crystal, system, method, remark, result
3-atom Re cluster on Si(100)-(2×1):H with one H on each dimer atom, "best structure found, including reacted configurations", DFT (PBEsol), "the same calculation in r2SCAN+rVV10 missed its lab check; an atom lies within the surface; may include a change of the surface itself; it reacts with the surface, and a lower structure may well be missing", island binding energy per atom with respect to well-separated adatoms (> 0 if bound) 0.59 eV
"Ta_n cluster (n = 2) on silylated α-cristobalite SiO₂(101) (OSiMe3 coverage 2.4 nm⁻², OH coverage 2.4 nm⁻²)", "lowest-energy structure found, unreacted with the surface", HSE06+D3(BJ)//r2SCAN+rVV10, the same calculation in r2SCAN+rVV10 missed its lab check; an atom lies within the surface; may include a change of the surface itself; rests on an intact structure that is metastable against reacting with the surface; the flat form isn't level, island binding energy per atom with respect to well-separated adatoms (> 0 if bound) 2.09 eV; ΔE for detaching one adatom to infinite separation on the surface 4.17 eV